- Br5 Sn2 Tl1 (210) [Pna21]: r2SCAN+rVV10 specific surface energy 0.25 J/m^2